ordered Ta₀.₅Nb₀.₅MoIr₂Si₂ [Pm] by RPBE (remark: doubtful: it includes the strain energy of another functional's geometry) -> energy of mixing from TaMoIr2Si2 and NbMoIr2Si2 in the Pmc21 structure -0.449 meV/atom